DFT results

[DD-r2SCAN] alpha-quartz SiO₂, O-site Se, total magnetic moment 1 μB for q = -1 and 0 μB for q = -2, metastable configuration at q = -1 (remark: one charge is never the lowest (negative U); such values missed their lab check): Franck–Condon energy EFC in final charge state -1, from the ground-state geometry of initial charge state -2 = 1.05 eV, dimensionless Huang–Rhys coupling constant S for the defect relaxing in charge state -1 from its charge -2 geometry = 38, energy of the effective phonon mode at charge -1, 1D configuration coordinate for the -1/-2 transition = 20 meV, Franck–Condon energy EFC in final charge state -2, from the ground-state geometry of initial charge state -1 = 1.10 eV, dimensionless Huang–Rhys coupling constant S for the defect relaxing in charge state -2 from its charge -1 geometry = 40, energy of the effective phonon mode at charge -2, 1D configuration coordinate for the -1/-2 transition = 21 meV
[LAK + Boltzmann transport with a constant mean free path] Nb₂CS MAX phase, r²SCAN geometry (remark: the same calculation in r2SCAN missed its lab check; a component's sign depends on the scattering that is assumed; so anisotropic that a polycrystal's value can lie far from the mean): ordinary Hall coefficient R0 at 295 K in a weak field parallel to a (negative for electron-like carriers) = 0.700 ×10⁻¹⁰ m³/C, ordinary weak-field Hall coefficient at 295 K with the field along the c axis (negative for electron-like carriers) = -0.084 ×10⁻¹⁰ m³/C, direction-averaged ordinary low-field Hall coefficient RH at 295 K (negative for electrons) = 0.438 ×10⁻¹⁰ m³/C